First-principles data

transition-state theory on r2SCAN+rVV10 gives the reaction O-H* + TiCl4 → O-TiCl3* + HCl at a full inhibitor layer of acetic acid (bound by AcOH + OH* → C2H3O2* + H2O; 3.4 per nm²) on a-SiO2 (4.1 OH/nm²) (1.45 nm² slab cell, gas phase at 10 Pa) (remark: not checked against measurements; one patch of a glass that a learned potential made; the slab has a lower form; with estimated vibrations) a log10 of the net rate per site in s⁻¹ at 150 °C, for this reaction in the absence of competing ones of -6.7, a log10 of the net rate per site in s⁻¹ at 250 °C, for this reaction in the absence of competing ones of -5.6 and a log10 of the net rate per site in s⁻¹ at 350 °C, for this reaction in the absence of competing ones of -4.8.

transition-state theory on optB88-vdW//r2SCAN+rVV10 gives the reaction Ru(dmbd)(CO)3 → Ru(dmbd)(CO)2* + CO* (Ru(dmbd)(CO)3 = tricarbonyl(2,3-dimethylbutadiene)ruthenium) at a full inhibitor layer of aniline (bound by aniline → C6H6N* + ½ H2; 1.9 per nm²), less one molecule per cell, on bare Ru(0001) (1.57 nm² cell, gas at 10 Pa) (remark: not checked against measurements; an upper limit; with estimated vibrations) a log10 of the net rate per site in s⁻¹ at 150 °C, for this reaction in the absence of competing ones of 4.2, a log10 of the net rate per site in s⁻¹ at 250 °C, for this reaction in the absence of competing ones of 4.1 and a log10 of the net rate per site in s⁻¹ at 350 °C, for this reaction in the absence of competing ones of 4.1.

transition-state theory on rev-vdW-DF2//r2SCAN+rVV10 gives the reaction C2H5S2* + H* → ethanedithiol at a full inhibitor layer of 1,2-ethanedithiol (bound by ethanedithiol + OH* → C2H5S2* + H2O; 2.7 per nm²) on a-Al2O3 (7.2 OH/nm²) (surface cell area 1.11 nm²) (remark: r2SCAN+rVV10 missed its lab check on layers' densities and losses; one patch of a glass that a learned potential made; the loss may only thin the layer; the reference surface relaxed to a lower form; the slab has a lower form) a log10 of the net rate per site in s⁻¹ at 150 °C, for this reaction in the absence of competing ones of 6.5, a log10 of the net rate per site in s⁻¹ at 250 °C, for this reaction in the absence of competing ones of 8.6, a log10 of the net rate per site in s⁻¹ at 350 °C, for this reaction in the absence of competing ones of 10.0 and a log10 of the net rate per site in s⁻¹ at 450 °C, for this reaction in the absence of competing ones of 11.0.

transition-state theory on rev-vdW-DF2//r2SCAN+rVV10 gives the reaction N-H* + Ru(EtCp)(dmpd) → N-Ru(dmpd)* + EtCpH (Ru(EtCp)(dmpd) = (2,4-dimethylpentadienyl)(ethylcyclopentadienyl)ruthenium) at a full inhibitor layer of acetic acid (bound by AcOH + NH2* → C2H3O2* + NH3; 4.3 per nm²) on a-Si3N4 slab terminated by NH2 (4.3 nm⁻²) and NH (4.3 nm⁻²) (1.16 nm² slab cell, gas phase at 10 Pa) (remark: not checked against measurements; a spectator ligand has slipped on or left its metal; its edge-sharing tetrahedra may be unusually reactive; one patch of a glass that a learned potential made; the slab has a lower form; with estimated vibrations) a log10 of the net rate per site in s⁻¹ at 150 °C, for this reaction in the absence of competing ones of -33.7, a log10 of the net rate per site in s⁻¹ at 250 °C, for this reaction in the absence of competing ones of -27.7 and a log10 of the net rate per site in s⁻¹ at 350 °C, for this reaction in the absence of competing ones of -23.6.

transition-state theory on rev-vdW-DF2//r2SCAN+rVV10 predicts that the reaction Hf(NMe2)4 → C8H23HfN4* + H* (by C-H scission; Hf(NMe2)4 = tetrakis(dimethylamido)hafnium) at a full inhibitor layer of 1,2,4-triazole (bound by triazole → C2H3N3*; 2.7 per nm²), less one molecule per cell, on bare (110) face of tungsten (1.48 nm² slab cell, gas phase at 10 Pa) (remark: not checked against measurements; with estimated vibrations) has a log10 of the net rate per site in s⁻¹ at 150 °C, for this reaction in the absence of competing ones of 3.2, a log10 of the net rate per site in s⁻¹ at 250 °C, for this reaction in the absence of competing ones of 2.2 and a log10 of the net rate per site in s⁻¹ at 350 °C, for this reaction in the absence of competing ones of 0.8.

transition-state theory on optB88-vdW//r2SCAN+rVV10 predicts that the reaction Ru(tmm)(CO)3 → Ru(tmm)(CO)2* + CO (Ru(tmm)(CO)3 = tricarbonyl(trimethylenemethane)ruthenium) at a full inhibitor layer of acetic acid (bound by AcOH + OH* → C2H3O2* + H2O; 6.7 per nm²) on a-HfO2 (6.7 OH/nm²) (1.19 nm² slab cell, gas phase at 10 Pa) (remark: not checked against measurements; a structure isn't fully relaxed; a surface atom is drawn up, over an unknown barrier; from a constrained structure, not a true saddle; one patch of a glass that a learned potential made; other bonds change too; the final products' energy is unknown; with estimated vibrations) has a log10 of the net rate per site in s⁻¹ at 150 °C, for this reaction in the absence of competing ones of -44.9, a log10 of the net rate per site in s⁻¹ at 250 °C, for this reaction in the absence of competing ones of -36.4 and a log10 of the net rate per site in s⁻¹ at 350 °C, for this reaction in the absence of competing ones of -30.6.